Measurements on SnS2 (P-3m1) find a bulk modulus of 27.9 GPa. berndtite (tin(IV) sulfide) (space group #164) was studied in r2SCAN+D4, where its bulk modulus K equals 34 GPa.
rhombohedral NiAl2GeO6 (space group #146) was studied in r2SCAN+U, where its bulk modulus K equals 239 GPa.
Within r2SCAN+rVV10, eta-AuSn4 (space group #68) is found to have a bulk modulus K of 65 GPa.
Within r²SCAN, triclinic LiScHf4Zr15O39 (space group #1) is found to have a bulk modulus K of 191 GPa.
Within r²SCAN, cubic Tb4Ru7Si6 (space group #229) is found to have a bulk modulus K of 156 GPa.
orthorhombic Ca2Cu2Sn3 (space group #63) was studied in r2SCAN+rVV10, where its bulk modulus K equals 62 GPa.
Within r2SCAN+rVV10, orthorhombic CeTeCl (space group #62) is found to have a bulk modulus K of 62 GPa.
orthorhombic SrLaHfTaO7 (space group #74) was studied in r²SCAN, where its bulk modulus K equals 167 GPa.
Within r2SCAN+U, orthorhombic CuMo2O6 (space group #38) is found to have a bulk modulus K of 114 GPa.
triclinic Be4GeSi3N8 (space group #1) was studied in r²SCAN, where its bulk modulus K equals 229 GPa.
orthorhombic Co2GaN3 (space group #44) was studied in r²SCAN, where its bulk modulus K equals 160 GPa.
Within r²SCAN, orthorhombic NiPd3Cu2In2 (space group #69) is found to have a bulk modulus K of 154 GPa.
Within r2SCAN+rVV10, rhombohedral NaHgAs7O18 (space group #160) is found to have a bulk modulus K of 104 GPa.
Within GGA-PBEsol, orthorhombic Hf3NiPt2InSnSb (space group #44) is found to have a bulk modulus K of 145 GPa.
Within r²SCAN, monoclinic Sr3PtZr2O9 (space group #14) is found to have a bulk modulus K of 170 GPa.
Within r2SCAN+rVV10, tetragonal NiSc2RuTe2 (space group #122) is found to have a bulk modulus K of 119 GPa.
rhombohedral Ti2MoReRh2C3 (space group #160) was studied in r²SCAN, where its bulk modulus K equals 278 GPa.
orthorhombic selenium(IV) oxide (SeO2) (space group #19) was studied in r2SCAN+rVV10, where its bulk modulus K equals 23 GPa.
Within r2SCAN+rVV10, Li2ZnSiTe4 (space group I-4) is found to have a bulk modulus K of 32 GPa.
tetragonal Li4MgGa2SnO8 (space group #96) was studied in r²SCAN, where its bulk modulus K equals 131 GPa.
orthorhombic Sc2SnSe4 (space group #62) was studied in r2SCAN+rVV10, where its bulk modulus K equals 55 GPa.
rhombohedral Fe6Ni7Al14 (space group #148) was studied in r²SCAN, where its bulk modulus K equals 132 GPa.
orthorhombic SrY2Se4 (space group #62) was studied in r2SCAN+rVV10, where its bulk modulus K equals 56 GPa.
Within r²SCAN, orthorhombic Ni4Zn3Sn (space group #59) is found to have a bulk modulus K of 159 GPa.